DFT results

rhombohedral CsYBe2Cl8 (cesium yttrium beryllium chloride) in R-3 by r²SCAN+rVV10 shifted to the HSE06 gap → refractive index extrapolated to infinite wavelength 1.73, clamped-ion dielectric permittivity ε(∞) 2.98, optical constant n at 589 nm 1.75, zero-frequency electronic birefringence Δn(0) 0.004, birefringence Δn at 589 nm 0.005, Abbe no. 45
hexagonal YMn3B2 (yttrium manganese boride) in P6/mmm by r²SCAN → worst-axis ρ_0λ 21.5 ×10⁻¹⁶ Ω m², spin polarization P of the electric current 36 %
monoclinic Sr2Pt6SnSi (strontium platinum tin silicide) in C2/m by r²SCAN → volume per atom 21.6 Å³ per atom
V4WRu in Cmmm by r²SCAN → imaginary part of the interband dielectric function at 3 eV 25, imaginary part of the interband dielectric function at 5 eV 13
trigonal Nb3SeI6Br in P3m1 by r²SCAN+rVV10 → average Bader volume of Nb 15.3 Å^3, average Bader volume of Se 28.5 Å^3, average Bader volume of I 38.4 Å^3, average Bader volume of Br 32.2 Å^3
hexagonal AgCuPtMg3Y3 in P-6 by r²SCAN → volume-normalized absorption cross section of a small nanosphere in water (400–700 nm) 25 μm²/μm³, volume-normalized absorption cross section of a small nanosphere in water (700–1350 nm) 5.3 μm²/μm³
monoclinic Ni3Se4O10Cl2 in C2/m by r²SCAN+U → shear modulus 29.0 GPa, tensile modulus 72.8 GPa, Poisson ratio 0.25, theoretical density 4.32 g/cc, bulk modulus B 46.1 GPa, universal anisotropic index 0.66
monoclinic Mo2AsP3 in Cm by r²SCAN → volume-normalized absorption cross section of a small nanosphere in water (400–700 nm) 6.7 μm²/μm³, volume-normalized absorption cross section of a small nanosphere in water (700–1350 nm) 2.1 μm²/μm³
tetragonal Pt7MgSb2P2 in I4/mmm, 121Sb Mössbauer spectrum by r²SCAN → Sb Mössbauer shift δ (w.r.t. InSb) -1.04 mm/s, signed quadrupole coupling constant (QCC) of Sb 4.25 mm/s, Sb-site V_zz -9.69 ×10²¹ V/m², quadrupole asymmetry parameter for antimony 0.00
trigonal intermetallic LaScCu2Sn2 in P-3m1 by r²SCAN → DOS(E_F) 0.35 per eV per atom
orthorhombic MnSrOS in Pnma by r²SCAN → splitting between the top valence band and the next same-spin band 0.00 eV
V5Si3 in I4/mcm by r²SCAN → real relative permittivity (n² − k²) at 633 nm 1.0, imaginary part of the dielectric function at 633 nm 24